Calculations on HfSc2Li2S6 (space group C2/m, no. 12) with r²SCAN with spin–orbit coupling yield a SO split-off energy of 0.12 eV, a magnitude of the valence-band spin splitting of 0.00 meV, a spin-splitting coefficient αVB of 0.00 eV Å, a spin-splitting energy ΔE (CB) of 0.00 meV and a conduction-band spin-splitting coefficient α of 0.00 eV Å.
Calculations on CuAsF6 (copper(I) hexafluoroarsenate) (space group Fm-3m, no. 225) with r2SCAN meta-GGA yield a Cu 3d PDOS at EF (states/eV/Cu atom) of 0.83, an As 4s PDOS at EF (states/eV/As atom) of 0.007, an As 4p PDOS at EF (states/eV/As atom) of 0.003 and a F 2p PDOS at EF (states/eV/F atom) of 0.010.
With r2SCAN meta-GGA, we obtain for SnMgSrBa (space group F-43m, no. 216) a DOS(EF) (with SOC) of 0.22 per eV per atom.
With r²SCAN+rVV10, we obtain for SnY4Te2S (space group Imma, no. 74) an ε2^inter(3 eV) of 7.2 and an ε2^inter(5 eV) of 8.5.